Computed values

Crystal	System	Theory	Remark	N 1s BE (vs. E<sub>vac</sub> of the adsorbate-free surface, one-point calibration to experiment) [eV]	XPS chemical shift of N 1s from the substrate component [eV]
β-Si3N4(0001) with 6.0 NH2 and 6.0 NH per nm²	surface N atom (bonded to H and Si, and to Si of the adsorbate; donating an H bond to N; level with the adsorbate-free surface's top heavy atom) beside the adsorbed product of the step N-H* + SiH2I2 → N-SiH2I* + HI, coverage 0.67 per nm²	PBEsol ΔSCF on r²SCAN+rVV10 geometries	its lab check passed, but had no case like this; the product may have lower forms	401.62	1.07